r2SCAN gives SrLaAgAu [Amm2] a volume of 29.0 Å³ per atom.
HSE06 gives potassium yttrium polyphosphate [C2/c] a calculated band gap of 7.48 eV.
r2SCAN predicts that Ca3NCl3 [P21/m] has a distance to the next valence band of 0.00 eV.
r2SCAN predicts that CoPt3 [P4/mmm] has an elastic constant (C11) of 471 GPa, an elastic constant (C12) of 120 GPa, an elastic constant (C13) of 190 GPa, an elastic constant (C33) of 342 GPa, an elastic constant (C44) of 96.8 GPa and an elastic constant (C66) of 58.8 GPa.